First-principles data

r2SCAN gives Dy2Be2GeO7 (P-421m) a maximum longitudinal piezoelectric stress coefficient of 0.28 C m⁻², a largest longitudinal piezoelectric charge coefficient of 1.6 pC/N, a maximum shear piezoelectric charge constant of 3.3 pC/N, a magnitude of the hydrostatic piezoelectric coefficient dh of 0.0 pC/N, a maximum longitudinal piezoelectric voltage coefficient of 15.4 mV m/N and a largest electromechanical coupling k_t² of 0.3 %.

r2SCAN+rVV10 and r2SCAN predicts that monoclinic TaIrSe₄ (Cm, monoclinic) has a maximum longitudinal piezoelectric stress coefficient of 0.30 C m⁻², a largest electromechanical coupling k_t² of 0.5 %, a maximum TSM electromechanical coupling k² of 1.3 %, a highest e31,f under substrate clamping of 0.50 C m⁻² and an energy harvesting figure of merit in the optimum orientation of 1.1 GPa.

r2SCAN+rVV10 and r2SCAN predicts that rhombohedral SiP₂S₆ (R3, rhombohedral) has a maximum longitudinal piezoelectric stress coefficient of 0.26 C m⁻², a largest longitudinal piezoelectric charge coefficient of 3.8 pC/N, a maximum shear piezoelectric charge constant of 7.4 pC/N, a magnitude of the hydrostatic piezoelectric coefficient dh of 0.7 pC/N, a maximum longitudinal piezoelectric voltage coefficient of 38.4 mV m/N and a largest electromechanical coupling k_t² of 0.5 %.

r2SCAN+rVV10 and r2SCAN gives trigonal IrSF (P3m1, trigonal) a maximum longitudinal piezoelectric stress coefficient of 0.19 C m⁻², a largest longitudinal piezoelectric charge coefficient of 4.0 pC/N, a maximum shear piezoelectric charge constant of 11.7 pC/N, a magnitude of the hydrostatic piezoelectric coefficient dh of 3.2 pC/N, a maximum longitudinal piezoelectric voltage coefficient of 34.0 mV m/N and a largest electromechanical coupling k_t² of 0.6 %.

r2SCAN predicts that Na2GeO3 (Cmc21) has a maximum longitudinal piezoelectric stress coefficient of 0.92 C m⁻², a largest longitudinal piezoelectric charge coefficient of 14.3 pC/N, a maximum shear piezoelectric charge constant of 16.4 pC/N, a magnitude of the hydrostatic piezoelectric coefficient dh of 5.1 pC/N, a maximum longitudinal piezoelectric voltage coefficient of 177 mV m/N and a largest electromechanical coupling k_t² of 12.9 %.

r2SCAN predicts that GeRuSe (Pmn21) has a maximum longitudinal piezoelectric stress coefficient of 0.93 C m⁻², a largest longitudinal piezoelectric charge coefficient of 2.9 pC/N, a maximum shear piezoelectric charge constant of 5.1 pC/N, a magnitude of the hydrostatic piezoelectric coefficient dh of 3.8 pC/N, a maximum longitudinal piezoelectric voltage coefficient of 11.3 mV m/N and a largest electromechanical coupling k_t² of 1.0 %.

r2SCAN gives monoclinic LaWBO₆ (P2₁, monoclinic) a maximum longitudinal piezoelectric stress coefficient of 1.58 C m⁻², a largest longitudinal piezoelectric charge coefficient of 15.3 pC/N, a maximum shear piezoelectric charge constant of 18.3 pC/N, a magnitude of the hydrostatic piezoelectric coefficient dh of 5.2 pC/N, a maximum longitudinal piezoelectric voltage coefficient of 109 mV m/N and a largest electromechanical coupling k_t² of 11.7 %.

r2SCAN+rVV10 and r2SCAN predicts that BiAs2S4 (P1) has a maximum longitudinal piezoelectric stress coefficient of 1.00 C m⁻², a largest longitudinal piezoelectric charge coefficient of 65.5 pC/N, a maximum shear piezoelectric charge constant of 118 pC/N, a magnitude of the hydrostatic piezoelectric coefficient dh of 28.6 pC/N, a maximum longitudinal piezoelectric voltage coefficient of 291 mV m/N and a largest electromechanical coupling k_t² of 19.5 %.

r2SCAN predicts that monoclinic Cu₂MgSiSe₂S₂ (C2, monoclinic) has a maximum longitudinal piezoelectric stress coefficient of 0.21 C m⁻², a largest longitudinal piezoelectric charge coefficient of 2.6 pC/N, a maximum shear piezoelectric charge constant of 5.9 pC/N, a magnitude of the hydrostatic piezoelectric coefficient dh of 0.1 pC/N, a maximum longitudinal piezoelectric voltage coefficient of 33.8 mV m/N and a largest electromechanical coupling k_t² of 0.4 %.

r2SCAN gives In3GaN4 (Cm) a maximum longitudinal piezoelectric stress coefficient of 1.01 C m⁻², a largest longitudinal piezoelectric charge coefficient of 6.0 pC/N, a maximum shear piezoelectric charge constant of 9.4 pC/N, a magnitude of the hydrostatic piezoelectric coefficient dh of 0.3 pC/N, a maximum longitudinal piezoelectric voltage coefficient of 45.0 mV m/N and a largest electromechanical coupling k_t² of 3.0 %.

r2SCAN predicts that tetragonal CaZr(AsO₄)₂ (I-4m2, tetragonal) has a maximum longitudinal piezoelectric stress coefficient of 0.42 C m⁻², a largest longitudinal piezoelectric charge coefficient of 2.9 pC/N, a maximum shear piezoelectric charge constant of 6.6 pC/N, a magnitude of the hydrostatic piezoelectric coefficient dh of 0.0 pC/N, a maximum longitudinal piezoelectric voltage coefficient of 27.8 mV m/N and a largest electromechanical coupling k_t² of 0.7 %.

r2SCAN+U and HSE06 predicts that monoclinic CaLaFeSnO₆ (Pc, monoclinic) has a maximum longitudinal piezoelectric stress coefficient of 0.21 C m⁻², a largest longitudinal piezoelectric charge coefficient of 1.6 pC/N, a maximum shear piezoelectric charge constant of 2.6 pC/N, a magnitude of the hydrostatic piezoelectric coefficient dh of 0.5 pC/N, a maximum longitudinal piezoelectric voltage coefficient of 8.2 mV m/N and a largest electromechanical coupling k_t² of 0.1 %.

r2SCAN+U and HSE06 gives monoclinic MnP₄O₁₂ (P2₁, monoclinic) a maximum longitudinal piezoelectric stress coefficient of 0.16 C m⁻², a largest longitudinal piezoelectric charge coefficient of 3.0 pC/N, a maximum shear piezoelectric charge constant of 4.1 pC/N, a magnitude of the hydrostatic piezoelectric coefficient dh of 2.9 pC/N, a maximum longitudinal piezoelectric voltage coefficient of 60.6 mV m/N and a largest electromechanical coupling k_t² of 0.7 %.

r2SCAN predicts that hexagonal lutetium scandium oxide (LuScO₃) (P6₃cm, hexagonal) has a maximum longitudinal piezoelectric stress coefficient of 0.60 C m⁻², a largest longitudinal piezoelectric charge coefficient of 2.5 pC/N, a maximum shear piezoelectric charge constant of 2.3 pC/N, a magnitude of the hydrostatic piezoelectric coefficient dh of 1.5 pC/N, a maximum longitudinal piezoelectric voltage coefficient of 14.2 mV m/N and a largest electromechanical coupling k_t² of 0.7 %.

r2SCAN gives orthorhombic BaAlH₅ (Pna2₁, orthorhombic) a maximum longitudinal piezoelectric stress coefficient of 0.87 C m⁻², a largest longitudinal piezoelectric charge coefficient of 17.4 pC/N, a maximum shear piezoelectric charge constant of 19.9 pC/N, a magnitude of the hydrostatic piezoelectric coefficient dh of 3.9 pC/N, a maximum longitudinal piezoelectric voltage coefficient of 125 mV m/N and a largest electromechanical coupling k_t² of 8.2 %.

r2SCAN gives Y3Au3Sb4 (I-43d) a maximum longitudinal piezoelectric stress coefficient of 1.09 C m⁻², a largest longitudinal piezoelectric charge coefficient of 12.5 pC/N, a maximum shear piezoelectric charge constant of 21.7 pC/N, a magnitude of the hydrostatic piezoelectric coefficient dh of 0.0 pC/N, a maximum longitudinal piezoelectric voltage coefficient of 42.7 mV m/N and a largest electromechanical coupling k_t² of 2.9 %.